We ran DFT-r2SCAN on Cr2Co (001) (I4/mmm) (film 11.1 angstroms in thickness) and found that its DOS near EF (about ±0.2 eV) is 0.960 states/eV per atom. When the (001) surface of LaFeSi2 (Cmcm) (6.0 Å film) is calculated with DFT-r2SCAN, the DOS near EF (about ±0.2 eV) is 0.395 states/eV per atom, the spin polarisation near the Fermi level is -30.84 % and the highest spin magnetic moment among all atomic sites is 2.264 μB. When the (010) surface of NiCu5Al6 (Cmmm) (12.3 Å film) is calculated with v2-sregTM, the DOS near EF (about ±0.2 eV) is 0.229 states/eV per atom. When LaRhGe (I41md) is calculated with DFT-r2SCAN, the DOS near EF (about ±0.2 eV) is 0.535 states/eV per atom. When RuCoNi2 (R-3m) is calculated with DFT-PBEsol, the DOS near EF (about ±0.2 eV) is 1.351 states/eV per atom, the average electron speed at the Fermi level is 2.860 10⁵ m/s, the spin polarisation near the Fermi level is -34.21 %, the arithmetic mean of the Voigt and Reuss shear moduli is 120.8 GPa, the aggregate Young's modulus Y (VRH) is 312.8 GPa and the C11 is 448.7 GPa. We ran DFT-PBEsol on the (11-20) surface of ScAuIn (P-6m2) (7.0 Å film) and found that its DOS near EF (about ±0.2 eV) is 0.842 states/eV per atom. We ran DFT-r2SCAN on Sc3RuAg2 (110) (P4/mmm) (film 6.9 angstroms in thickness) and found that its DOS near EF (about ±0.2 eV) is 0.805 states/eV per atom. We ran DFT-r2SCAN on NiTi (P21/m) and found that its DOS near EF (about ±0.2 eV) is 0.494 states/eV per atom and its average electron speed at the Fermi level is 2.685 10⁵ m/s. When TiPd2In (10-10) (P63/mmc) (film 7.6 angstroms in thickness) is calculated with r2SCAN+SOC, the DOS near EF (about ±0.2 eV) is 0.608 states/eV per atom. When LaSc2Ni (110) (P4/mmm) (film 9.2 angstroms in thickness) is calculated with DFT-r2SCAN, the DOS near EF (about ±0.2 eV) is 1.003 states/eV per atom. When CrB-type MnB is calculated with DFT (LDA), the DOS near EF (about ±0.2 eV) is 0.697 states/eV per atom, the average electron speed at the Fermi level is 2.573 10⁵ m/s, the spin polarisation near the Fermi level is 24.49 % and the highest spin magnetic moment among all atomic sites is 1.655 μB. We ran TM on MnCu2Al Heusler alloy (110) (film 8.3 angstroms in thickness) and found that its DOS near EF (about ±0.2 eV) is 0.479 states/eV per atom and its highest spin magnetic moment among all atomic sites is 3.867 μB. We ran DFT-r2SCAN on a (110) film of LaAgCu (about 8 Å thick (on the ordered crystal's own axes), with Lu for the outermost La) and found that its DOS near EF (about ±0.2 eV) is 0.624 states/eV per atom. When V2Pd3 (110) (I4/mmm) (film 5.7 angstroms in thickness) is calculated with DFT-PBEsol, the DOS near EF (about ±0.2 eV) is 1.170 states/eV per atom. When Ba8AuIn2 (001) (C2/m) (film 22.7 angstroms in thickness) is calculated with DFT-HSE06, the DOS near EF (about ±0.2 eV) is 0.814 states/eV per atom. When Sr4IrPd (001) (C2/c) (film 6.4 angstroms in thickness) is calculated with DFT-HSE06, the DOS near EF (about ±0.2 eV) is 0.560 states/eV per atom.